Formula; Space group; System; Theory; Calculated smallest direct gap [eV]
K2Li2SnTe4; Fmm2; +3.6% biaxial strain in the (001) plane, other dimensions held; HISS; 2.318
Bi2CaO6; P-31m; -; SCAN0; 3.730
HfTi2S6; P-31m; -1.5% biaxial strain in the (0001) plane, other dimensions held; TPSS; 0.828
AlCdSbTe; R3m; -; GW (G₀W₀@r²SCAN); 1.922